Calculated properties

As3 Si1 in R-3m was studied in hybrid DFT (HSE06), where its calculated Eg^dir equals 1.43 eV.
Within hybrid DFT (HSE06), As10 P2 Ru4 Th1 in C2/m is found to have a calculated Eg^dir of 0.91 eV.
Within hybrid DFT (HSE06), As1 Cl6 Rb1 in F-43m is found to have a calculated Eg^dir of 1.85 eV.
Within hybrid DFT (HSE06), F6 O2 Sb1 in C2/m is found to have a calculated Eg^dir of 2.78 eV.